First-principles data

We ran r2SCAN on trigonal KSnSb (space group P3m1, No. 156) (constrained to the RbSnSb lattice) and found that its mean nearest-neighbour distance is 3.175 Å and its average of the 6 shortest interatomic distances from the K site is 3.729 Å.
We ran r2SCAN+rVV10 on PdTeO3 (space group P21/m) (+1% biaxial strain in the (001) plane, other dimensions held) and found that its mean nearest-neighbour distance is 1.928 Å, its min. Te–1NN distance is 1.887 Å and its longest Te–X distance (X = first-shell neighbor) is 1.960 Å.
When Ta3RuN4 (space group P-3m1) (on the lattice of Mo3RuN4) is calculated with PBEsol, the mean nearest-neighbour distance is 2.145 Å and the average of the 6 shortest interatomic distances from the Ta site is 2.163 Å.
We ran r2SCAN on 10H-ZnS (space group P63mc) (+1.5% biaxial strain in the (11-20) plane, other dimensions held) and found that its mean nearest-neighbour distance is 2.354 Å, its min. S–1NN distance is 2.353 Å and its longest S–X distance (X = first-shell neighbor) is 2.365 Å.
We ran PBEsol on rhombohedral ordered Mg0.5Zn0.5O (space group R3m, No. 160) (+2% equibiaxial strain in (0001), other strain components zero) and found that its mean nearest-neighbour distance is 1.993 Å, its min. Mg–1NN distance is 1.996 Å and its longest Mg–X distance (X = first-shell neighbor) is 1.999 Å.
When tetragonal Ag2ZnSiTe4 (space group I-4, No. 82) (constrained to the Ag2ZnTiTe4 lattice) is calculated with r2SCAN, the mean nearest-neighbour distance is 2.640 Å and the average of the 4 shortest interatomic distances from the Si site is 2.560 Å.
We ran PBEsol on V2Cu (space group Fmmm) (on the lattice of V2Pd) and found that its mean nearest-neighbour distance is 2.590 Å and its average of the 12 shortest interatomic distances from the Cu site is 2.700 Å.
When tetragonal CaCo2Si2 (space group I4/mmm, No. 139) (constrained to the CaAg2Si2 lattice) is calculated with r2SCAN, the mean nearest-neighbour distance is 2.523 Å and the average of the 4 shortest interatomic distances from the Co site is 2.307 Å.
When hexagonal zirconium disulphide (space group P6_3mc, No. 186) (constrained to the VS2 lattice) is calculated with r2SCAN+rVV10, the mean nearest-neighbour distance is 2.472 Å and the average of the 6 shortest interatomic distances from the Zr site is 2.474 Å.
We ran PBEsol on tetragonal SbAsO4 (space group I4_1md, No. 109) (constrained to the RuAsO4 lattice) and found that its mean nearest-neighbour distance is 1.909 Å and its average of the 6 shortest interatomic distances from the Sb site is 1.909 Å.
When cooperite (platinous sulfide) (applied [001]–[100] shear of +1.5%) is calculated with r2SCAN, the mean nearest-neighbour distance is 2.320 Å, the min. Pt–1NN distance is 2.320 Å and the longest Pt–X distance (X = first-shell neighbor) is 2.324 Å.
We ran HSE06 on monoclinic MgAgInTe3 (space group Cm, No. 8) (constrained to the MgAgGaTe3 lattice) and found that its mean nearest-neighbour distance is 2.726 Å and its average of the 4 shortest interatomic distances from the In site is 2.768 Å.